WSi2C3, (010) film, about 14 Å thick (on the ordered crystal's own axes), with Ge for the outermost C by PBEsol -> average nearest-neighbor distance 1.965 Å, height difference Δz between the highest and lowest atoms 15.05 Å, distance from a substituted site to the nearest host atom in the film 2.452 Å